1. NaBBr4 in Cmcm: rev-vdW-DF2 calculated density 3.41 g cm⁻³
2. Au3K2RbAs2 in R-3m: r2SCAN+rVV10 calculated density 6.89 g cm⁻³, E_hull (compound itself excluded from the hull) -14 meV/atom, atomization energy per atom 3.09 eV per atom